| Formula | Space group | Theory | Result |
|---|---|---|---|
| monoclinic Na2Am(CO3)(PO4) | P21/m | DFT-r2SCAN | energy above hull 36 meV/atom; cohesive energy 5.35 eV/atom; density 4.36 g/cm³; formation energy with spin-orbit coupling -2.405 eV/atom |
| orthorhombic Al5Sb3Po3 | Pmm2 | r2SCAN+rVV10 shifted to the HSE06 gap | refractive index at long wavelengths 3.14; electronic permittivity 9.83; refractive index at 589 nm 3.65; birefringence at long wavelengths 0.015; birefringence at 589 nm 0.300; onset of direct absorption at 1 per μm 1.30 eV |